DFT results

Crystal & Symmetry & Case & Functional & Result \\
\hline
Ba3CaRu2O9 & P-3m1 & - & r2SCAN linear response, mean field & mean-field T_N from linear-response exchange constants 408 K \\
CoS2O7 & C2 & transition: Néel & r2SCAN linear response, mean field & mean-field T_N from linear-response exchange constants 20 K \\
CaCoN & P42/mmc & - & r2SCAN linear response, mean field & mean-field T_N from linear-response exchange constants 1307 K \\
NdCrOS & P4/nmm & transition: Néel & r2SCAN+U linear response & mean-field T_N from linear-response exchange constants 1687 K; paramagnetic Curie temperature θp from linear-response theory -2793 K; linear-response magnon bandwidth W 197 meV; spin-wave velocity (linear response) 60.9 km s⁻¹ \\
KFeS2 (potassium iron disulfide) & C2/c & transition: Néel & r2SCAN linear response, mean field & mean-field T_N from linear-response exchange constants 2049 K \\
Nb3Mn2FeB4 & Pmmn & transition: Néel & PBE linear response, mean field & mean-field T_N from linear-response exchange constants 922 K \\
Li2ReO3 & C2/m & transition: Néel & PBE linear response, mean field & mean-field T_N from linear-response exchange constants 581 K \\
Mn2Th4As3N4 & I4/mmm & transition: Néel & PBE linear response, mean field & mean-field T_N from linear-response exchange constants 895 K \\
CsVI3 & P6_3/mmc & transition: Néel & r2SCAN linear response & mean-field T_N from linear-response exchange constants 291 K; paramagnetic Curie temperature θp from linear-response theory -251 K \\
LiPdGaF6 & P-31c & transition: Néel & r2SCAN linear response, mean field & mean-field T_N from linear-response exchange constants 32 K \\
RbFeZnP2 & Cccm & - & r2SCAN linear response, mean field & mean-field T_N from linear-response exchange constants 2107 K \\
Fe3Cr2F15 & C2/c & transition: Néel & r2SCAN+U linear response & mean-field T_N from linear-response exchange constants 462 K; paramagnetic Curie temperature θp from linear-response theory -378 K; linear-response magnon bandwidth W 53 meV \\
CrSiO3 & Pmma & transition: Néel & r2SCAN linear response & mean-field T_N from linear-response exchange constants 368 K; paramagnetic Curie temperature θp from linear-response theory -347 K; linear-response magnon bandwidth W 50 meV; spin-wave velocity (linear response) 21.1 km s⁻¹ \\
CsFeO2 & I-42d & - & r2SCAN linear response, mean field & mean-field T_N from linear-response exchange constants 1718 K \\
NiTeO4 & P2_1/c & - & r2SCAN linear response, mean field & mean-field T_N from linear-response exchange constants 118 K \\
Mn4WN5 & I-4 & transition: Néel & r2SCAN linear response, mean field & mean-field T_N from linear-response exchange constants 646 K \\
ReSiO4 & I4_1md & transition: Néel & r2SCAN linear response & mean-field T_N from linear-response exchange constants 608 K; paramagnetic Curie temperature θp from linear-response theory -668 K; linear-response magnon bandwidth W 123 meV; spin-wave velocity (linear response) 41.0 km s⁻¹ \\
LiMn(O2)(PO4) & P4_2/m & transition: Néel & r2SCAN+U linear response & mean-field T_N from linear-response exchange constants 99 K; paramagnetic Curie temperature θp from linear-response theory -61 K; linear-response magnon bandwidth W 21 meV; spin-wave velocity (linear response) 8.1 km s⁻¹ \\
RbYMnTe3 & Cmcm & - & r2SCAN linear response, mean field & mean-field T_N from linear-response exchange constants 194 K \\
BaFe2OSe2 & Pmmn & transition: Néel & r2SCAN linear response, mean field & mean-field T_N from linear-response exchange constants 746 K \\
FeCoIr2 & Pmm2 & transition: Néel & r2SCAN linear response & mean-field T_N from linear-response exchange constants 1489 K; paramagnetic Curie temperature θp from linear-response theory 394 K; linear-response magnon bandwidth W 483 meV; spin-wave velocity (linear response) 63.8 km s⁻¹ \\
MnSiN2 & Pna21 & transition: Néel & r2SCAN linear response, mean field & mean-field T_N from linear-response exchange constants 892 K \\
cubic perovskite calcium manganese oxide & - & - & r2SCAN linear response, mean field & mean-field T_N from linear-response exchange constants 330 K \\
CuFeO(AsO4) & C2/c & transition: Néel & r2SCAN linear response, mean field & mean-field T_N from linear-response exchange constants 386 K \\